DFT results

When Ga3PdSr2 in P-6m2 is calculated with r2SCAN meta-GGA, the volume is 25 Å³ per atom.
We ran HISS on Al5W in R32 (+2.4% uniaxial strain along [1-100]) and found that its lowest optical phonon at the zone centre (negative if imaginary) is 157.1 cm⁻¹.
When Mg2Se5Zn3 in R3m is calculated with DFT (PBEsol), the bulk modulus is 57 GPa.
When CsKZrF6 in P312 is calculated with PET-MAD-S 1.6 (machine-learned potential), the volume is 23 Å³ per atom.